Computed values

NaBHfO4 [I-4], on the lattice of NaBTiO4 by r2SCAN (remark: without LO-TO splitting) → highest-frequency Γ mode without LO–TO splitting 952 cm-1
BaLaAgS3 [Cmcm] by PBEsol+D3(BJ) → directional harmonic mean hole mass ⟨1/m_h*⟩⁻¹ 0.557 m_0
CaRuAl2 [P4/mmm] by PBEsol (remark: without LO-TO splitting) → highest-frequency Γ mode without LO–TO splitting 383 cm-1
NaLi2YP2 [P-3m1], in the NaLi2AcP2 lattice by DD-RSH-CAM → computed direct gap E_g,dir 2.150 eV
ordered ScIn0.5Ga0.5O3 [P-3m1], -1% [0001] uniaxial strain by HSE06 → computed direct gap E_g,dir 3.750 eV, total energy per atom referenced to zero strain 0.965 meV/atom, σ (uniaxial, tension positive) -2.484 GPa
K2PdSe2 [Cmc21] by r2SCAN (remark: without LO-TO splitting) → highest-frequency Γ mode without LO–TO splitting 234 cm-1
grossite (calcium dialuminate) by r2SCAN → average distance from Al to its 4 nearest neighbors 1.764 Å
SnPbGe4 [Imm2], +2.25% shear strain between [010] and [100] by r2SCAN (remark: without LO-TO splitting) → highest-frequency Γ mode without LO–TO splitting 271 cm-1
Sc2AlF9 [P-3m1] by PBEsol → B_0 105 GPa
Mg3CdO4 [R-3m] by PBEsol+D3(BJ)+U → average electron effective mass 0.35 m_0
wurtzite MgSe [P63mc], +2.4% biaxial strain in the (10-10) plane, other dimensions held by HSE06 → computed VBM–CBM gap 3.44 eV; vs experiment: unstrained MgSe (zinc blende, F-43m): band gap 4.05 eV (300 K)
RuIn3 [P42/mnm], under +1.2% shear between [001] and [110] by PBEsol → computed VBM–CBM gap 0.17 eV
Ba2V3O9 [P21], +1% (001) biaxial strain, out-of-plane dimension fixed by r2SCAN → highest spin magnetic moment among all atomic sites 0.770 μB, total energy per atom referenced to zero strain 1.246 meV/atom, ⟨σ_∥⟩ (tension positive) 1.300 GPa
Pb4GeSe2Te3 [R3m] by PET-OMat-S (machine-learned potential) → average volume per atom 31.7 Å3/atom
ordered Zn0.75Cd0.25S0.25Se0.5Te0.25 [Pm] by PET-OMat-S+D3(BJ) (machine-learned potential) → G_H 21.22 GPa, E_Hill 56.46 GPa, ω_max(Γ) of the simulation cell 272.0 cm-1, mixing energy relative to Cd4SSe2Te and Zn4SSe2Te in the Amm2 structure 16.90 meV/atom, isotropic Poisson ratio (VRH) 0.330, polycrystalline longitudinal elastic wave velocity v_l 3.985 km s⁻¹
Hf2CN4 [P-3m1] by r2SCAN → average electron effective mass 0.91 m_0